DFT results

Q: What does rev-vdW-DF2 give for IrCp(CO)2 adsorbed on Al/Ir-terminated IrAl(110)?
A: The minimum bond length from adsorbed-species iridium to surface aluminum is 2.58 angstrom, the shortest bond from adsorbate Ir to surface Ir is 2.81 angstrom, the minimum bond length from adsorbed-species carbon to surface iridium is 2.00 angstrom, the maximum Ir–C bond distance in the adsorbate is 2.34 angstrom, the largest C-C bond length inside the adsorbate is 1.44 angstrom and the maximum C–O bond distance in the adsorbate is 1.20 angstrom.